At the DFT (PBEsol) level, the (11-20) surface of SrPdGa2 [R-3m] (6.5 Å film) shows a DOS within ~0.2 eV of E_F of 0.860 states/eV per atom.

According to r2SCAN meta-GGA, a (112̄0) slab of C2 Se1 Sn1 Zr4 [P6̄m2, #187] (5.1 Å film) has a DOS within ~0.2 eV of E_F of 0.539 states/eV per atom.

At the r2SCAN meta-GGA level, a (112̄0) slab of Al1 Pt2 Y1 [R3̄m, #166] (6.5 Å film) shows a DOS within ~0.2 eV of E_F of 0.476 states/eV per atom.

According to BEEF-vdW, a (1 0 0) slab of Au1 Ba1 Co1 P1 [P4/nmm, #129] (7.6 Å film) has a DOS within ~0.2 eV of E_F of 0.502 states/eV per atom and a maximum site-projected spin moment of 0.000 μ_B.

According to HSE06 hybrid DFT, a (0 0 1) slab of Al1 La3 Mg1 [Cmcm, #63] (10.9 Å film) has a DOS within ~0.2 eV of E_F of 0.761 states/eV per atom.

According to vdW-DF-cx, a (110) film of ZrAg4 (about 14 Å thick ({210} on the underlying cubic axes), with Au for the outermost Ag) has a DOS within ~0.2 eV of E_F of 0.425 states/eV per atom.

According to r2SCAN+D3(BJ)-ATM, a (0 1 0) slab of Al1 Ca2 Si1 [Amm2, #38] (19.9 Å film) has a DOS within ~0.2 eV of E_F of 0.367 states/eV per atom.

According to DFT-LDA, Mo1 Nb5 [Cmmm, #65] has a DOS within ~0.2 eV of E_F of 1.148 states/eV per atom.

At the vdW-DF3-opt2 level, a (1 0 0) slab of Ag2 Fe1 La5 [Pbam, #55] (9.1 Å film) shows a DOS within ~0.2 eV of E_F of 1.070 states/eV per atom.

At the LDA (VWN) level, a (0 0 1) slab of Ge1 Ti2 [I4/mmm, #139] (7.1 Å film) shows a DOS within ~0.2 eV of E_F of 1.482 states/eV per atom.

At the r2SCAN meta-GGA level, a (1 0 0) slab of As2 F2 O1 Sr2 Ti2 [I4/mmm, #139] (6.0 Å film) shows a DOS within ~0.2 eV of E_F of 0.547 states/eV per atom.

At the DFT-LDA level, a (010) film of CrPt5 (about 12 Å thick, with Ni for the outermost Pt) shows a DOS within ~0.2 eV of E_F of 1.432 states/eV per atom, a spin polarization near the Fermi level of 48.59 % and a maximum site-projected spin moment of 1.990 μ_B.

At the HSE06 hybrid DFT level, a (0 0 1) slab of Ba1 Ga2 Ni3 [P1̄, #2] (13.9 Å film) shows a DOS within ~0.2 eV of E_F of 0.453 states/eV per atom.

According to r2SCAN+SOC, La2 Pd2 Pt1 [Immm, #71] has a DOS within ~0.2 eV of E_F of 0.534 states/eV per atom.

At the DFT-LDA level, a (110) slab of Au1 Ba2 Mg1 (about 8 Å thick (on the ordered crystal's own axes), with Ag for the outermost Au) shows a DOS within ~0.2 eV of E_F of 1.124 states/eV per atom.

At the r2SCAN meta-GGA level, a (0 0 1) slab of Ge1 Ti1 V1 [Pnma, #62] (12.0 Å film) shows a DOS within ~0.2 eV of E_F of 0.748 states/eV per atom.

According to rev-vdW-DF2, a (1 0 0) slab of La1 Pt2 Si1 Zn1 [P4/nmm, #129] (4.2 Å film) has a DOS within ~0.2 eV of E_F of 0.556 states/eV per atom.

At the r2SCAN+D3(BJ) level, a (0 0 1) slab of Bi1 Ir1 O4 [P2₁/c, #14] (7.3 Å film) shows a DOS within ~0.2 eV of E_F of 0.588 states/eV per atom.

At the DFT (PBEsol) level, a (1 1 0) slab of In1 Ni1 Ru1 Zr1 [F4̄3m, #216] (9.0 Å film) shows a DOS within ~0.2 eV of E_F of 0.614 states/eV per atom.

At the r2SCAN+rVV10 level, a (0 1 0) slab of Al5 Co4 Ir1 [Cmmm, #65] (10.1 Å film) shows a DOS within ~0.2 eV of E_F of 0.539 states/eV per atom.

At the DFT (PBEsol) level, a (112̄0) slab of C2 N2 Ta1 Zr3 [R3̄m, #166] (4.8 Å film) shows a DOS within ~0.2 eV of E_F of 0.505 states/eV per atom.

At the vdW-DF-cx level, the (001) surface of NbMoSi [Pnma] (8.0 Å film) shows a DOS within ~0.2 eV of E_F of 0.800 states/eV per atom.

At the vdW-DF2 level, a (0001) slab of Co3 Ge2 Zn2 (about 13 Å thick (on the ordered crystal's own axes), with Ag for the outermost Zn) shows a DOS within ~0.2 eV of E_F of 0.728 states/eV per atom.

According to HSE06 hybrid DFT, the (110) surface of CoPt4 [I4/m] (12.9 Å film) has a DOS within ~0.2 eV of E_F of 0.391 states/eV per atom, a spin polarization near the Fermi level of -18.05 % and a maximum site-projected spin moment of 2.526 μ_B.

According to HSE06 hybrid DFT, a (101̄0) slab of In1 Pd1 Ti1 [P6̄2m, #189] (17.6 Å film) has a DOS within ~0.2 eV of E_F of 0.248 states/eV per atom, a spin polarization near the Fermi level of 9.27 % and a maximum site-projected spin moment of 0.978 μ_B.

According to vdW-DF-cx, a (112̄0) slab of Mn2 O6 Zn1 [P3̄1m, #162] (9.6 Å film) has a DOS within ~0.2 eV of E_F of 0.370 states/eV per atom, a spin polarization near the Fermi level of 99.87 % and a maximum site-projected spin moment of 2.326 μ_B.

According to DFT (PBEsol), a (1 0 1) slab of Al2 Sc3 Zn1 [P4/mmm, #123] (12.5 Å film) has a DOS within ~0.2 eV of E_F of 0.856 states/eV per atom.

According to DFT (PBEsol), a (112̄0) slab of B4 Ta1 V1 [P6/mmm, #191] (6.1 Å film) has a DOS within ~0.2 eV of E_F of 0.275 states/eV per atom.

At the HISS level, Al1 As2 Zr6 [P6̄2m, #189] shows a DOS within ~0.2 eV of E_F of 0.219 states/eV per atom.

According to r2SCAN meta-GGA, Ge1 La1 [Cmcm, #63] has a DOS within ~0.2 eV of E_F of 0.626 states/eV per atom.

According to DFT (PBEsol), Ca1 Cu1 Ge2 Pt1 [I4̄m2, #119] has a DOS within ~0.2 eV of E_F of 0.455 states/eV per atom, a G_VRH of 28.43 GPa, a VRH Young's modulus of 77.79 GPa, a C11 of 149.2 GPa, a C12 of 48.52 GPa and a C13 of 85.26 GPa.

According to r2SCAN meta-GGA, a (1 0 0) slab of C1 Cr2 La2 Si2 [I4/mmm, #139] (6.0 Å film) (remark: doubtful) has a DOS within ~0.2 eV of E_F of 0.529 states/eV per atom, a spin polarization near the Fermi level of 20.27 % and a maximum site-projected spin moment of 2.593 μ_B.